Crystal	Space group	System	Functional	Result
W4Pt4Ag3Au	I4mm	-	DFT (r2SCAN)	density 17.52 g/cm³; mean distance to the nearest neighbour 2.740 Å; lattice constant a 3.953 Å; lattice constant c 24.70 Å; mean distance from Ag to its 12 nearest neighbours 2.882 Å; mean distance from Au to its 12 nearest neighbours 2.883 Å
CoC6N6H8O2	C2/m	neutral N vacancy (next to 1 C), 46-atom cell	HSEsol	computed widest gap near the Fermi level 3.497 eV; computed gap between filled and empty levels 3.497 eV; net spin moment of the cell 5 μB; largest spin moment on one atom 2.706 μB
ZnBi2F12	P-1	-	GW (G0W0@r2SCAN)	computed smallest direct gap 5.566 eV
La₅Al₂Sn	I4/mcm	neutral vacancy on the La sublattice (V(La)) (14-fold site), 32-atom cell, from the pure elements	PET-OMAD-S (machine-learned potential)	formation energy 1.67 eV
Li₄BaAs₂	R-3m	Si atom occupying an As lattice site (Si(As)), 1 in 14	r2SCAN+D3(BJ)	substitution energy 3.16 eV
bcc Fe	Im-3m	substitutional Mg impurity (Mg(Fe)), 1 in 32	DFT (r2SCAN)	lattice constant a 2.878 Å; mean distance from the doped site to its 8 nearest neighbours 2.551 Å; change in volume per atom 1.142 %
Mo₃GeSi₅	Imm2	(0 1 0) slab, 4.8 Å film	hybrid DFT (HSE06)	density of states within about 0.2 eV of the Fermi level 0.656 states/eV per atom
CsHg2TlTe3Se	P1	-	DFT (PBEsol)	hole mass (harmonic mean over directions) 0.759 m_e; shear modulus (Hill average) 6.31 GPa; Young's modulus (Hill average) 16.28 GPa; highest zone-centre vibration of the computed cell 217.1 cm⁻¹; median energy of the optical transitions 3.041 eV; energy of mixing from CsHg2TlTe4 and CsHg2TlSe4 in the I222 structure 3.796 meV/atom